Simulation summary

formula  symmetry  system  theory  calculated band gap [eV]
Al1 Ga1 N3 Sc1  P3m1  biaxially strained by +1.5% in the (0001) plane, cell otherwise fixed  DFT-PBEsol  1.33